SnNb2O6 (space group C2/c), electrons; HSE06+SOC; maximum S²σ/τ at 900 K 28 ×10¹⁰ W/(m K² s)
Mg5Te4Se (space group P3m1), holes; HSE06+SOC; maximum S²σ/τ at room temperature 3.5 ×10¹⁰ W/(m K² s); maximum S²σ/τ at 600 K 11 ×10¹⁰ W/(m K² s); maximum S²σ/τ at 900 K 22 ×10¹⁰ W/(m K² s)
LiY(CN2)2 (space group No. 60), holes; r²SCAN+SOC; maximum S²σ/τ at 600 K 28 ×10¹⁰ W/(m K² s)
ZnS (space group No. 156), holes; HSE06+SOC; maximum S²σ/τ at room temperature 10 ×10¹⁰ W/(m K² s); maximum S²σ/τ at 600 K 30 ×10¹⁰ W/(m K² s); maximum S²σ/τ at 900 K 52 ×10¹⁰ W/(m K² s)